Calculated properties

| Formula | System | Method | Remark | Result |
|---|---|---|---|---|
| β-Si3N4(0001) with NH2 and NH coverages of 6.0 and 6.0 nm⁻² | etch step (*N)2(*NH)Si(SH) + HF(g) + H2O(g) → (*N)2SiF(SH) + *NH2 + H2O(g) (HF breaking the Si-N back bond (to *NH), with H2O as the proton's relay), 1.50 nm² supercell | transition-state theory on rev-vdW-DF2//r2SCAN+rVV10 | r2SCAN+rVV10 missed its lab check on barriers; a higher saddle may lie on the way; a proton is already shared or passed in the adsorbed state; the path runs on past a lower adduct; the products lie above the transition state | base-10 logarithm of the first-order rate constant in s⁻¹ for reaction of the adsorbed reactant at 25 °C -25.8; base-10 logarithm of the first-order rate constant in s⁻¹ for reaction of the adsorbed reactant at 250 °C -9.3; base-10 logarithm of the first-order rate constant in s⁻¹ for reaction of the adsorbed reactant at 600 °C -0.6 |
| Si(001)-(2×1) with no spectator adsorbates around the reaction site | reaction CH2* → CH* + H* (decomposition of an adsorbed fragment; the group's H moves to a surface Si atom that is two bonds from its site) bridging the two atoms of one dimer (Si and Si), surface cell area 2.36 nm² | transition-state theory on HSE06-D3(BJ)//r2SCAN+rVV10 | r2SCAN+rVV10 missed its lab check on barriers | base-10 logarithm of the barrier-crossing rate constant in s⁻¹ at 400 °C -3.6; base-10 logarithm of the barrier-crossing rate constant in s⁻¹ at 600 °C 0.2; base-10 logarithm of the barrier-crossing rate constant in s⁻¹ at 800 °C 2.7; base-10 logarithm of the barrier-crossing rate constant in s⁻¹ at 1000 °C 4.3 |
| α-cristobalite SiO2(101) with 4.9 single Si-OH groups per nm² | reaction O-Co(C5H5)* + N2H4 → O-Co(NHNH2)* + CpH (co-reactant's ligand exchange; following O-H* + CoCp2 → O-Co(C5H5)* + CpH; the grafted Co is bonded to one O and one OH of the surface), surface cell area 1.63 nm² | transition-state theory on rev-vdW-DF2//r2SCAN+rVV10 | r2SCAN+rVV10 missed its lab check on barriers; a lower path may exist; a spin crossing wasn't calculated; the products lie above the transition state; the reference surface isn't in its lowest form | log₁₀ of the first-order rate constant for reaction from the adsorbed state, in s⁻¹, at 100 °C -3.4; log₁₀ of the first-order rate constant for reaction from the adsorbed state, in s⁻¹, at 200 °C 0.0; log₁₀ of the first-order rate constant for reaction from the adsorbed state, in s⁻¹, at 300 °C 2.3; log₁₀ of the first-order rate constant for reaction from the adsorbed state, in s⁻¹, at 400 °C 3.8 |
| hydroxylated monoclinic-phase HfO2(-111) at 2.3 terminal plus 2.3 bridging OH per nm² | reaction O-H* + GaMe3 → O-GaMe2* + CH4 (first ligand exchange), 1.31 nm² surface cell | transition-state theory on HSE06-D3(BJ)//r2SCAN+rVV10 | r2SCAN+rVV10 missed its lab check on barriers; other bonds change too | log10 of the first-order rate constant in s⁻¹ for barrier crossing from the adsorbed state at 100 °C 5.1; log10 of the first-order rate constant in s⁻¹ for barrier crossing from the adsorbed state at 200 °C 6.9; log10 of the first-order rate constant in s⁻¹ for barrier crossing from the adsorbed state at 300 °C 8.2; log10 of the first-order rate constant in s⁻¹ for barrier crossing from the adsorbed state at 400 °C 9.0 |
| Ge(111), with one H on each top Ge atom | etch step (*Ge)GeH(OH)2 → *GeH + Ge(OH)2(g) (Ge(OH)2 leaving), 1.25 nm² cell | transition-state theory on RPBE//r2SCAN+rVV10 | r2SCAN+rVV10 missed its lab check on barriers | log₁₀[k(25 °C)/s⁻¹] for the barrier-crossing step -13.8; log₁₀[k(250 °C)/s⁻¹] for the barrier-crossing step -2.1; log₁₀[k(600 °C)/s⁻¹] for the barrier-crossing step 4.2 |